DFT results

[PBEsol] monoclinic Y3In2AlGa2N8 (Cm, no. 8): atomic volume = 12.0 Å^3/atom